Calculated properties

Compound; Symmetry; Case; Functional; Remark; Result
α-magnesium orthogermanate; -; -; NEVPT2; -; "E(³T_2) of Ni²⁺ 1.077 eV; Ni²⁺ ³A_2 → ³T_1(F) transition energy 1.83 eV; Ni²⁺ ³T_1(P) band position 3.41 eV"
Sr2SnSe3F2; Pnma; (001) surface; r2SCAN meta-GGA; -; E_surf 0.36 J/m²
Sc6FeSb2; P-62m; -; r2SCAN meta-GGA; -; "elongation of the crystal's equilibrium form 1.21; equilibrium morphology flatness 1; dominant facet family's share of the equilibrium crystal shape (ECS) area 29 %; Wulff-averaged surface energy 1.162 J/m²; nanoparticle formation energy (size 5 nm) -0.407 eV/atom; Wadell sphericity of the Wulff polyhedron 0.96"
Sr₁₅ZnGe₁₆O₄₈; I4mm, no. 107; no spin; r2SCANh; -; formation energy per atom -2.38 eV/atom
zirconium tungstate; P-3m1, no. 164; -; the RPA on parting layers (on PBEsol's orbitals, with optB86b-vdW's spacing and relaxation); -; RPA interlayer binding energy 27.4 meV Å⁻²
MAX-phase Mo₂GaC; -; neutral gallium vacancy (V_Ga); r2SCAN meta-GGA; -; net magnetic moment of the vacancy supercell relative to the pristine supercell 0.00 Bohr magnetons
Ca₃Au₂Bi₂; Cmmm, no. 65; (061) facet; r2SCAN+rVV10; -; workfunction 3.58 eV
Mg₈Al₁₅RuO₃₂; R-3m, no. 166; -; r2SCAN meta-GGA; the magnetic order is undecided; "maximum local magnetic moment 0.65 Bohr magnetons; magnetisation μ_0M 0.02 T; FM stabilisation energy against the most favourable competing order 0.0 meV per magnetic atom"
Cu₃Mg₂SbO₆; R-3c, no. 167; (11-20) facet; r2SCAN meta-GGA; -; E_surf 1.10 J/m²
Ba5Nb4O15; P-3m1; gap: HSE06, wavelength: 589, thickness: 500; r2SCAN meta-GGA; -; calculated Kane energy at the minimum direct band gap 0.02 eV
Ti₃ReRh₂; P-3m1, no. 164; -; r2SCAN meta-GGA; -; average volume per atom 14.8 A^3/atom
K₂ZnTe₂; Ibam, no. 72; -; r2SCAN meta-GGA; -; formation energy per atom -1.05 eV/atom
NiRu₆₃; Fmm2, no. 42; -; r2SCAN meta-GGA; -; "volumetric mass density 12.39 g cm⁻³; energy above the lowest-energy combination of other phases 8 meV per atom; energy of cohesion 6.26 eV/atom; D(E_F) 0.77 per eV per atom"
Hf6Fe16Si7; Fm-3m; -; r2SCAN meta-GGA; -; "volumetric mass density 9.31 g cm⁻³; energy above the lowest-energy combination of other phases 63 meV per atom; energy of cohesion 5.42 eV/atom; D(E_F) 0.69 per eV per atom"
Ca₂HfO₄; Pbam, no. 55; -; HSE06 hybrid DFT; -; calculated band gap E_g 5.49 eV
SbAsO₄; P2₁/m, no. 11; -; r2SCAN+rVV10; -; "volumetric mass density 4.94 g cm⁻³; energy above the lowest-energy combination of other phases 30 meV per atom; energy of cohesion 4.29 eV/atom"
Ca2Ga2GeO7; P21; -; r2SCAN meta-GGA; -; r2SCAN electronic dielectric constant 3.15
CaZn₂AlSi; I4mm, no. 107; -; r2SCAN meta-GGA; -; "G 52 GPa; elastic modulus 125 GPa"
Lu₂ScNi₉; R3m, no. 160; -; r2SCAN, from the Fermi surface; -; average plasma frequency 2.93 eV
LiMoS₂; P-1, no. 2; -; r2SCAN+rVV10; -; "volumetric mass density 4.55 g cm⁻³; energy above the lowest-energy combination of other phases 3 meV per atom; energy of cohesion 4.60 eV/atom"
KNaO; P4/nmm; -; r2SCAN meta-GGA; -; formation energy per atom -1.26 eV/atom
KBaNi₄P₄; P4/mmm, no. 123; -; r2SCAN meta-GGA; -; average volume per atom 18.4 A^3/atom
LiC5O4NH8; P1; -; DD-r2SCANH; -; calculated band gap E_g 9.40 eV
Pb₂Ti₃O₈; C2/m, no. 12; (100) facet; r2SCAN meta-GGA; -; IP 5.12 eV